DFT results

C$_3$GeSi$_3$Sn (P3m1) by DFT-PBE → a-axis length 3.385 angstrom, lattice constant c 11.51 angstrom, crystallographic density D$_x$ 4.529 g cm⁻³, average nearest-neighbor distance 2.003 angstrom
ordered PbZr$_{0.5}$Ti$_{0.5}$O$_3$ (P4mm), (110) in-plane biaxial strain of -2.4% by PET-MAD-S 1.6+D3(BJ) (machine-learned potential) → volume 13 Å³ per atom
In2Sc3Al3N8 (Pm) by DFT-PBE → electron effective mass m* 0.29 mₑ
germanium(II) selenide, 2D sheet by DFT-r2SCAN → conduction band minimum below the vacuum level 3.4 eV
BaSnHf2O6 (Pmm2), +0.8% biaxial strain in the (001) plane by DFT-r2SCAN → distance from O to its farthest first-shell neighbor 2.150 angstrom, ε$_{zz}$ (z normal to the (001) plane) -0.566 %
Fe$_2$O$_6$PbSn (R3) by PET-OMat-S (machine-learned potential) → C$_{44}$ 42.43 GPa, Poisson's ratio (Hill) 0.321, speed of sound (longitudinal, polycrystalline) 5.298 km s⁻¹, S-wave velocity of the polycrystalline material 2.718 km s⁻¹, elastic Debye temperature θ$_D$ 389.9 K
ordered In$_{0.8}$Ga$_{0.2}$P$_{0.6}$As$_{0.4}$ (R3m), (0001) in-plane biaxial strain of -1.2% by DFT-PBEsol → volume 25 Å³ per atom
hcp Co (P63/mmc), +0.8% biaxial strain in the (0001) plane by DFT-PBE → lowest optical phonon frequency at Γ (imaginary shown as negative) 150.1 cm⁻¹
MoS$_6$TaW (P3m1), (0001) in-plane biaxial strain of +0.75% by r2SCAN+D3(BJ) → a-axis length 3.246 angstrom, lattice constant c 18.25 angstrom, crystallographic density D$_x$ 6.513 g cm⁻³, average nearest-neighbor distance 2.429 angstrom, shortest W–neighbor distance in the first coordination shell 2.420 angstrom, distance from W to its farthest first-shell neighbor 2.422 angstrom
C$_2$HfNb (P4/mmm), at the lattice parameters of TaNbC$_2$ by revTPSS → theoretical bandgap energy 0.0 eV
S$_4$SbV (P6$_3$/mmc) by vdW-DF-C09 → mean density of states in a window of roughly ±0.4 eV centred on E$_F$ 0.586 states/eV per atom, spin polarization near the Fermi level 37.58 %, maximum atom-resolved spin moment 1.024 μ_B
PtS$_4$W (P-6m2) by r2SCAN+D3(BJ) → volume 19 Å³ per atom
Al5P2As3 (R3m) by DFT-PBEsol → ΔE$_f$ -0.5 eV per atom
O$_6$PbSr$_2$Ti (P4mm) by DFT (LDA) → theoretical bandgap energy 0.8 eV
AsCd$_2$Cl (P3m1) by DFT-PBE (remark: without LO-TO splitting) → highest Γ-point phonon frequency 197 cm⁻¹
ordered NiS$_{0.5}$Se$_{0.5}$ (P3m1) by DFT-PBEsol (remark: without LO-TO splitting) → highest Γ-point phonon frequency 378 cm⁻¹